PBEsol on HSE06 geometries run on α-gallium(III) nitride, complex of a Ga vacancy defect and S on the N site, charge -1, spin 1/2, about C1 symmetry, nucleus: Ga with 4 N at 1.92 to 1.95 Å, 1.94 Å from the atom with the most spin finished: quadrupole coupling eQVzz/h of ⁶⁹Ga = 9.74 MHz, net spin on the atom (in its Voronoi cell) = 0.000 electrons
ωB97M-V/SMD//B3LYP-D4 run on the aqueous cleavage of the Si-Si bond of SiH(NH2)2-SiH3 (a cluster model of silicon-rich nitride) by F⁻, 3 further explicit waters, etchant at 1 mol/L, associative path (remark: this method missed its lab check) finished: Gibbs energy of the reactant complex relative to the separated reactants (25 °C) = 38.0 kJ/mol, Gibbs energy of the first transition state relative to the separated reactants (Si-F forms, 25 °C) = 41.7 kJ/mol, Gibbs energy of the first intermediate relative to the separated reactants (adduct, 25 °C) = 34.3 kJ/mol, Gibbs energy of the second transition state relative to the separated reactants (Si-Si breaks, 25 °C) = 53.5 kJ/mol, Gibbs energy of the second intermediate relative to the separated reactants (with the bond broken and a new group on the center, 25 °C) = 33.9 kJ/mol, Gibbs energy of the third transition state relative to the separated reactants (H transfer, 25 °C) = 56.8 kJ/mol